| crystal | symmetry | method | remark | heat of formation [eV/atom] |
|---|---|---|---|---|
| Pd₆Ga | R3̄ | MACE-MPA-0 (machine-learned potential) | - | -0.22 |
| Ca₅Cd₄Al | P4/mmm | r2SCAN+SOC | - | -0.34 |
| Mo3VS8 | Pmm2 | rVV10 | - | -0.97 |
| LiNbRuPb | F-43m | PET-OMat-S+D3(BJ) (machine-learned potential) | - | -0.13 |
| TiSi₄C₅ | R3m | LAK | doubtful: it includes the strain energy of another functional's geometry | -0.23 |
| Au₃Ga₃S₃Te₂Se | Cm | r²SCAN | - | -0.22 |
| MoSeTe | P3̄m1 | HSE06+D3(BJ) | doubtful: it includes the strain energy of another functional's geometry | -0.50 |
| Sr₂Bi₂O₇ | C2/m | MS2 | doubtful: it includes the strain energy of another functional's geometry | -1.62 |
| CsVCl₆ | C2/m | HSE06 | - | -1.34 |
| CoNi₃Mn₂ | P3m1 | MACE-MPA-0 (machine-learned potential) | - | 0.01 |
| Ti₂SbBi | R3̄m | PBEsol | - | -0.20 |
| In₆Al₂P₃As₅ | R3m | HSE06 | doubtful: it includes the strain energy of another functional's geometry | -0.41 |
| MgAlBr₆ | Fm3̄m | LDA | - | -1.16 |
| V₂Re₂STe₇ | P3m1 | HSE06 | doubtful: it includes the strain energy of another functional's geometry | -0.24 |
| TiCo₂Ni | I4̄m2 | PBEsol | - | -0.29 |
| TiMoHfO9 | P4mm | HSE06 | doubtful: it relaxed to a cell whose proportions differ from the given one's by over 8% | -1.77 |